Simulation summary

1. non-crystalline Al2O3 carrying 7.2 OH per nm² of surface, C atom (in C2H6Al; bonded to 3 H and Al; one of 2 alike) of reacted AlMe3 (split into C2H6Al (on O) and CH3 (on Al)), coverage 0.90 per nm²: HSE06 ΔSCF on r²SCAN+rVV10 geometries (remark: its lab check passed, but had no case like this; one small patch, and a learned potential made the glass; the surface is metastable, as it has a lower form; other products may be lower) core-level C 1s binding energy (from the vacuum level of the adsorbate-free surface, calibrated to one measured line) 288.07 eV